With PBE0-D3(BJ)//ωB97X-D3(BJ), we obtain for gaseous Ga(NEtMe)2 (name: bis(ethylmethylamido)gallium) (remark: not checked against measurements) a vertical ionization energy of 6.87 eV, an adiabatic ionization energy of 5.81 eV, a vertical electron affinity of 0.92 eV, an adiabatic electron affinity of 1.58 eV and an anion vertical detachment energy of 1.85 eV.

With ωB97X-D3(BJ), we obtain for gaseous ICN⁺ (doublet, cation of: cyanogen iodide) a C-I distance of 1.936 Å, a C-N distance of 1.166 Å and a I-C-N angle of 180 degrees.

Calculations on an ordered monolayer of the thiol C8H18S (R-SH → RS* + ½ H2, R = octyl) on unmodified gold (111) (5.49 molecules per nm², 2 per cell) with r2SCAN+rVV10 on rev-vdW-DF2 geometries (remark: this kind of calculation missed its lab check; without the metal adatoms that real thiolates bind; such changes were mostly too negative; without the herringbone reconstruction) yield a change in work function on coating of -1.34 eV.

Calculations on a free-standing (001) slab of polar orthorhombic (Pca21) Hf$_{0.5}$Zr$_{0.5}$O$_2$ with 6 cation layers (polar axis c, Hf and Zr in alternate planes, 1×2 cell, with 2 × (OH⁻ added on the positive face and H⁺ added on the negative face), doped with 1 Si for Hf per 53 Å² cell, dopants in the middle layers) with r2SCAN on r2SCAN+rVV10 geometries (remark: not checked against measurements; the doped film is only metastable; sensitive to the arrangement of H; its sign can depend on which middle layer the dopants took) yield a change on doping in the vacuum-level step (polarization's positive face minus polarization's negative face) of 1.11 eV.

Calculations on a single Br atom on a freestanding h-BN monolayer with one B vacancy with HSE06-D3(BJ) on r2SCAN+rVV10 geometries (remark: barely checked against measurements) yield a binding energy (at its deepest site, against the free atom, positive if bound) of 2.18 eV, an energy relative to ½ Br2 (at its deepest site) of -1.03 eV and an energy relative to an adatom on the pristine sheet (at its deepest site) of -1.76 eV.

Calculations on the reaction SiH3(g) + Cl* → SiH3Cl(g) (abstraction by a radical) at a surface Si atom on (111)-oriented Si surface capped with Cl atoms (1.15 nm² cell) with HSE06-D3(BJ)//r2SCAN+rVV10 with a CCSD(T) cluster correction (remark: r2SCAN+rVV10 missed its lab check on barriers; a barrierless path may exist) yield an activation barrier (from the adsorbed state) of 0.33 eV, a transition-state energy (relative to the separated reactants) of 0.16 eV, a reverse barrier (from the adsorbed products) of 1.05 eV and an overall barrier (largest rise from any state to a later one, desorption included) of 0.33 eV.

Calculations on O3 adsorbed on TiN(111), with a full layer of O in the places of the next N, and H on one O in three (coverage 1.08 per nm², reacted: split into O (on Ti) and O2 (on Ti), 1 O-O bond opened) with r2SCAN+rVV10 (remark: not checked against measurements; an idealized termination; other products may be lower) yield a reactive adsorption energy from the gas (negative if exothermic) of -7.60 eV.

With PBE0-D3(BJ), we obtain for the gas-phase reaction [Ge(OiPr)2]2 → 2 Ge(OiPr)2 (remark: not checked against measurements) a dissociation enthalpy at 298 K of 102.3 kJ/mol and a reaction entropy at 298 K and 1 bar of 229 J/(mol K).

With LAK on r2SCAN geometries, we obtain for a Ga atom (bonded to 4 O; 3.05 Å from the defect) at an O vacancy (charge +2; the missing O was bonded to 2 Ga and 1 Zn; nearest metals Zn at 2.8 Å, Ga at 3.0 Å, Ga at 3.1 Å, Ga at 3.1 Å and Zn at 3.1 Å) in InGaZnO$_4$ (amorphous, low density, 5.24 g/cm³) (remark: such values missed their lab check; a learned potential made the glass; includes a lasting rearrangement of the glass) a quadrupole coupling C_Q of ⁷¹Ga of -21.1 MHz.

With r2SCAN meta-GGA, we obtain for wurtzite-type AlN with indium substituted on 8.33% of the cation sites ((0001) film at -2% biaxial strain, one quasi-random Al44In4N48 cell) (remark: the same calculation in r2SCAN+rVV10 missed its lab check) an electromechanical coupling kt² of 3.2 %.

With r2SCAN+rVV10, we obtain for an inhibitor layer of (dimethylamino)trimethylsilane (bound by SiMe3(NMe2) + H* → SiC3H9* + C2H7N) on Ge(100)-(2×1), with one H on each dimer atom (1.28 nm² cell, 0.8 molecules per nm²) (remark: this layer may not form) a mean length of the Si-Ge bonds to the surface of 2.40 Å, a mean Bader charge of a molecule's largest adsorbed fragment of 0.32 e and a change in the cell's dipole moment from the uninhibited surface (positive if its positive end points outward) of 0.23 e Å.

Calculations on the bimolecular oxidative-addition reaction between Rh(CH$_2$CHCH$_2$)(CO)(g) and CH$_3$CH$_2$I(g) producing Rh(CH$_2$CHCH$_2$)(C$_2$H$_5$)I(CO)(g) with ωB97M-V//ωB97X-D3(BJ) yield a Eckart tunneling factor at the highest transition state (100 °C) of 1, a Eckart tunneling factor at the highest transition state (200 °C) of 1, a Eckart tunneling factor at the highest transition state (300 °C) of 1 and a Eckart tunneling factor at the highest transition state (400 °C) of 1.

With harmonic transition-state theory on RPBE//rev-vdW-DF2, we obtain for the decomposition of surface-bound CH$_3$CHC to surface-bound CH$_2$CHC and hydrogen adatom on Ir(111) a log10 of the forward rate constant in s⁻¹ (200 °C) of 3.4, a log10 of the forward rate constant in s⁻¹ (300 °C) of 5.0, a log10 of the forward rate constant in s⁻¹ (400 °C) of 6.2 and a log10 of the backward rate constant in s⁻¹ (300 °C, per site at unit coverages) of 6.9.

With r2SCAN+rVV10, we obtain for the reaction MoOCl4 → MoOCl4* (with its Mo=O added across a bond of the surface's Si, which opens) on a-SiO$_2$ substrate with 4.1 Si-CH$_3$ sites per square nanometre (1.45 nm² cell) (remark: this method missed its lab check on barriers; an unconfirmed saddle; may include the release of crowding strain; one patch of a glass that a learned potential made; the slab may have a lower form) an activation barrier (from the adsorbed state) of 1.29 eV and a transition-state energy (relative to the separated reactants) of 0.70 eV.

With r2SCAN+rVV10, we obtain for C$_2$H$_6$ on am-Al$_2$O$_3$ with a surface OH concentration of 7.2×10¹⁴ cm⁻² (coverage 0.90 per nm², intact) (remark: one small patch, and a learned potential made the glass; the surface is metastable, as it has a lower form) a net Bader charge on the adsorbate of 0.00 e and a vacuum level shift on adsorption of -0.03 eV.

Calculations on the reaction [C4H9S]* + Hf(NMe2)4 → NMe2* + [C4H9S]Hf(NMe2)3 (Hf(NMe2)4 = tetrakis(dimethylamido)hafnium) at a full inhibitor layer of butanethiol (bound by BuSH → C4H9S* + ½ H2; 5.4 per nm²), less one molecule per cell, on bare Pt(111) slab (1.67 nm² cell, gas at 10 Pa) with transition-state theory on optB88-vdW//r2SCAN+rVV10 (remark: not checked against measurements; a surface atom is drawn up, over an unknown barrier; from a constrained structure, not a true saddle; the final products' energy is unknown; with estimated vibrations) yield a log10 of the net rate per site in s⁻¹, ignoring competing reactions (150 °C) of -27.4, a log10 of the net rate per site in s⁻¹, ignoring competing reactions (250 °C) of -23.3 and a log10 of the net rate per site in s⁻¹, ignoring competing reactions (350 °C) of -20.5.